DFT results

ordered CdSe₀.₅Te₀.₅ [I4̄2d]; LDA (remark: doubtful: it includes the strain energy of another functional's geometry); formation energy -0.42 eV per atom